Calculated properties

## Be-alloyed rock-salt MgO containing 2 Be in place of Mg per 16 formula units, one quasi-random cell, (111) film clamped to the lattice of TiN, space group P1, pseudocubic axes a ≤ b ≤ c, single domain at 0 K and fixed strain
DFT (LDA) results
remark: not checked against measurements; r2SCAN+rVV10 misses the rise in permittivity seen in real (Be,Mg)O films
out-of-plane differential permittivity averaged over fields from −1 to +1 MV/cm: 9.77
P(1 MV/cm) − P(0) along the film normal: 0.78 μC cm⁻²
energy-storage density W at 1 MV/cm normal to the film: 0.39 J/cm³

## Al$_{0.75}$Sc$_{0.25}$N:Ge with compensating cation vacancies, layered hexagonal with the layers fixed flat, cation-site fractions 12.5% Ge and 4.17% vacant, fully relaxed, single Al$_{28}$Sc$_{12}$Ge$_{6}$N$_{48}$ SQS
r2SCAN+rVV10 results
effective CN of Al: 4.3
mean bond length around Al: 1.951 Å
effective CN of Ge: 4.1
mean bond length around Ge: 1.912 Å
effective CN of Sc: 4.7
mean bond length around Sc: 2.103 Å

## amorphous SiO$_{2}$ with 4.1 OH/nm², reaction O-[C3H9Si]* + MoO2Br2 → O-MoOBr2(O[C3H9Si])* at a full inhibitor layer of (dimethylamino)trimethylsilane (bound by SiMe3(NMe2) + H* → SiC3H9* + C2H7N; 2.8 per nm²), cell footprint 1.45 nm², gas pressure set to 10 Pa
transition-state theory on r2SCAN+rVV10 results
remark: not checked against measurements; one patch of a glass that a learned potential made; the product can fall back, so it assumes a further step that takes 1 s; the slab has a lower form; with estimated vibrations
common logarithm of the net per-site reaction rate in s⁻¹ at 250 °C, competition from other reactions ignored: -12.3
common logarithm of the net per-site reaction rate in s⁻¹ at 400 °C, competition from other reactions ignored: -11.9
common logarithm of the net per-site reaction rate in s⁻¹ at 550 °C, competition from other reactions ignored: -12.3

## gas-phase reaction Fe(CO)4(PH3) → Fe(CO)3(PH3) + CO
PBE0-D3(BJ) results
remark: this method missed its lab check; a ground state's spin is unsure
BDE_298: 154.9 kJ mol⁻¹
reaction entropy at a temperature of 298 K and a pressure of 1 bar: 194 J/(mol K)

## the reaction cyclo[CH(SiCl2)CHCHCHCH]* → (Cp)* + SiCl2* on Si-terminated NbSi2(10-12)
harmonic transition-state theory on r2SCAN+rVV10//rev-vdW-DF2 results
remark: the same calculation in rev-vdW-DF2 missed its lab check on barriers
200 °C forward rate constant, log10(k/s⁻¹): 6.0
300 °C forward rate constant, log10(k/s⁻¹): 7.4
400 °C forward rate constant, log10(k/s⁻¹): 8.5
log10 of the reverse reaction rate per site in s⁻¹ at unit coverages and 300 °C: 7.6

## gas-phase dissociative electron attachment e⁻ + Si(OEt)2 → Si(OEt)⁻ + OEt
CCSD(T)//ωB97X-D3(BJ) results
remark: not checked against measurements; a structure keeps a stray imaginary mode
thermodynamic threshold (T = 0 K): 4.37 eV

## solid Co(C6H10)(C5H5) (C6H10 has SMILES C=C(C)C(=C)C), molecular crystal in the P21/c structure, primitive cell of 4 formula units
PBE0-D4//rev-vdW-DF2 results
remark: the same calculation in rev-vdW-DF2 missed its lab check on differences between like compounds
energy of sublimation in the static-lattice approximation: 78.8 kJ mol⁻¹
latent heat of sublimation at 298 K: 72.7 kJ mol⁻¹
D4 dispersion contribution to the static sublimation energy: 82.6 kJ mol⁻¹

## silicon (001) (clean, 2x1 reconstruction), band of the bend of SiH bonded to C and two Si (mixed with the C-Si stretch of SiH2 bonded to C and Si; skeletal bend at C bonded to four Si; the 2nd highest in wavenumber of 3 such; one mode per cell) at the reacting site after the step Si2H6(g) → Si2H5* + H* (at the two atoms of one dimer (bare Si and bare C)), 2.4 nm² supercell
rev-vdW-DF2 results
remark: the product may have lower forms
harmonic vibrational frequency: 695 cm^-1

## zircon-type hafnium(IV) silicate, S replacing O
DFT-r2SCAN results
closest sulfur–oxygen distance, charge state +4: 1.63 Å
off-centre displacement of the S atom at charge +4: 1.07 Å
closest sulfur–oxygen distance, charge state +2: 1.70 Å
off-centre displacement of the S atom at charge +2: 0.79 Å
closest sulfur–silicon distance, charge state +1: 2.06 Å
off-centre displacement of the S atom at charge +1: 0.14 Å

## W (110), bare, dicarbonyl(methylcyclopentadienyl)(nitrosyl)molybdenum adsorbed on a full inhibitor layer of acetylacetone (enol) (bound by Hacac → C5H7O2* + ½ H2; 2.7 per nm²), 1.48 nm² surface unit cell
transition-state theory on r2SCAN+rVV10 results
remark: not checked against measurements; with estimated vibrations
E$_{a}$(molecular desorption, 250 °C) in the Arrhenius rate law: 0.51 eV
log10(A$_{des}$ / s⁻¹) for molecular desorption at 250 °C: 17.9
log10 of the first-order rate constant for molecular desorption in s⁻¹ at 150 °C: 11.8
log10 of the first-order rate constant for molecular desorption in s⁻¹ at 250 °C: 13.0

## Ti5Si3 (space group P63/mcm), O trapped at a vacancy of Si, O next to 3 Ti
PBEsol on rescaled r2SCAN geometries results
remark: not checked against measurements; a site further from the vacancy may bind it more
vacancy trapping energy of interstitial oxygen neglecting zero-point energy (positive when trapping is favorable): -0.82 eV
energy released when the vacancy captures an interstitial O atom (positive if exothermic, with r²SCAN zero-point correction): -0.81 eV

## bare (0001)-oriented ruthenium surface, Si atom (in H3NSi3; bonded to H and N, and to 2 Ru of the surface; one of 2 alike) of reacted trisilylamine (split into H6NSi3 (on Ru) and 3 × H (on Ru)), surface coverage 0.99 nm⁻²
r2SCAN+rVV10 results
remark: other products may be lower
d_Si-H: 1.49 Å
d_Si-N: 1.80 Å
shortest Si–Ru_surf bond distance: 2.35 Å
Si-Ru bond length to surface (max): 2.43 Å
height above the topmost non-hydrogen atom of the adsorbate-free surface: 1.9 Å

## step Ti(CH$_{3}$)Br$_{3}$* + H* → TiBr$_{3}$* + CH$_{4}$* on the Al-terminated γ-TiAl(110) surface
harmonic transition-state theory on RPBE//rev-vdW-DF2 results
remark: a much lower path may exist
base-10 logarithm of the per-site forward rate constant in s⁻¹ at 200 °C and unit coverages: -0.3
base-10 logarithm of the per-site forward rate constant in s⁻¹ at 300 °C and unit coverages: 2.2
base-10 logarithm of the per-site forward rate constant in s⁻¹ at 400 °C and unit coverages: 3.9

## the gas-phase dissociative ionization e⁻ + SiFClBr → SiFBr + Cl⁺ + 2 e⁻
r2SCAN-D4//ωB97X-D3(BJ) results
remark: not checked against measurements
thermodynamic threshold (T = 0 K): 16.12 eV

## cubic platinum dialuminide (PtAl$_{2}$) (space group Fm-3m, cubic), off-center substitutional C at the Al site
DFT-r2SCAN results
defect relaxation volume (192-site supercell): -8.3 Å³
shortest defect–Pt distance: 2.12 Å
displacement of the C defect atom from its site center: 0.69 Å
QTAIM charge of the C defect atom: -0.58 e

## polar-face SiO$_{2}$/4H-SiC interface model 4, Si atom (bonded to 4 C at 1.88 to 1.98 Å; 0.7 Å into the 4H-SiC from the interface at the Si face (0001) of 4H-SiC) in a stack
r2SCAN ΔSCF on HSE06 geometries results
remark: atoms' shifts narrowly missed their lab check; one small model of the interface; the frozen core made Si's shifts 12% too large in test molecules
Si 2p CLS vs. mean BE inside 4H-SiC: 0.03 eV

## zinc blende Al0.75Sc0.25N with Ga on 33.3% of the cation sites, stress-free, one quasi-random Al20Ga16Sc12N48 cell
r2SCAN+rVV10 results
mean q$_{B}$(Ga): 1.62 e
mean q$_{B}$(Sc): 1.87 e
mean q$_{B}$(Al): 2.49 e
mean q$_{B}$(N): -2.04 e

## low-density a-InGaZnO$_{4}$ (ρ = 4.75 g/cm³), Ga atom (bonded to 4 O; 3.93 Å from the defect) at an O vacancy holding two H (charge 0; as two H on metals; the missing O was bonded to 1 In, 1 Ga and 1 Zn; nearest metals Ga at 2.0 Å, Zn at 2.2 Å, In at 2.2 Å, Ga at 3.0 Å and Zn at 3.7 Å)
DFT-r2SCAN results
remark: not checked against measurements; a learned potential made the glass; with the core hole its sign may differ
Ga 1s XPS binding energy shift (initial-state approximation) referenced to the mean of all Ga sites in the defect-free film: 0.34 eV
initial-state ΔBE(Ga 1s) vs. the same atom without the defect: 0.05 eV

## homogeneous gas reaction in which GaF$_{3}$ and Al(C$_{2}$H$_{5}$)$_{3}$ swap ligands to yield Ga(C$_{2}$H$_{5}$)F$_{2}$ and Al(C$_{2}$H$_{5}$)$_{2}$F
ωB97X-D3(BJ) results
R_Ga–F (reacting bond in reactant 1): 1.73 Å
Mayer bond index for the Ga-F bond that reacts in the first reactant: 1.06
Hirshfeld atomic charge on gallium in reactant 1: 0.83 e
R_Al–C (reacting bond in reactant 2): 1.96 Å
Mayer bond order of the second reactant's reacting aluminum–carbon bond: 1.03
charge on the aluminum centre in the second reactant by Hirshfeld partitioning: 0.57 e

## Si–O bond-breaking step in the wet etching of SiO$_{2}$ (modeled by the Si(OH)$_{2}$F-OSi(OH)$_{3}$ cluster) by aqueous HF with H$_{3}$PO$_{4}$, reactants plus 3 explicit H2O, preformed etchant complex conc. 1 M, associative mechanism
ωB97M-V/SMD//B3LYP-D4 results
remark: this method missed its lab check; in ωB97M-V/SMD it lies below a neighboring minimum, so is no barrier from that side
G(TS3, Si-O breaking) − ΣG(isolated reactants) at 25 °C: 37.3 kJ mol⁻¹

## CF$_{2}$O(ads) → CFO(ads) + F(ads) on the Ir(211) surface
r2SCAN+rVV10//rev-vdW-DF2 results
remark: the same calculation in rev-vdW-DF2 missed its lab check
transition-state energy relative to the adsorbed reactant: 0.27 eV
transition-state energy relative to the gas-phase reactant: -1.05 eV

## amorphous Al2O3 with 7.2 OH per nm², I atom (no bond to the surface; accepting 3 H bonds from O) of reacted SiI4 (split into I3Si (on O) and I (with no bond to the surface)), coverage 0.90 per nm²
PBEsol ΔSCF on r2SCAN+rVV10 geometries results
remark: its lab check passed, but had no case like this; one small patch, and a learned potential made the glass; the surface is metastable, as it has a lower form; other products may be lower
binding energy E$_{b}$ of the iodine 3d5/2 level with respect to the vacuum level of the surface without adsorbates (calibrated to one measured line): 623.70 eV

## amorphous ZrO2 on amorphous Al2O3, Zr atom (bonded to 5 O at 2.05 to 2.42 Å; 2.4 Å from the defect's centre; 2.0 Å into the amorphous ZrO2 from the interface) at an O vacancy (charge +1; spin moment 1 μB; 3.1 Å into the amorphous ZrO2 from the interface) in a stack
PBEsol ΔSCF on HSE06 geometries results
remark: atoms' shifts narrowly missed their lab check; one small model of the interface; includes a wider rearrangement of the stack
initial-state part of ΔE$_{B}$(Zr 3d) w.r.t. the mean E$_{B}$ of interior sites in amorphous ZrO$_{2}$ with the defect absent: -0.05 eV
core-hole screening part of the zirconium 3d XPS peak shift from the mean position inside the defect-free amorphous ZrO$_{2}$ layer: -0.36 eV

## LiPtGa2 (space group Fm-3m), r2SCAN structure
DFT-r2SCAN results
Sharvin conductance per unit area through the (001) plane: 0.683 ×10¹⁵ S/m²
Sharvin conductance per unit area through the (110) plane: 0.669 ×10¹⁵ S/m²
Sharvin conductance per unit area through the (111) plane: 0.697 ×10¹⁵ S/m²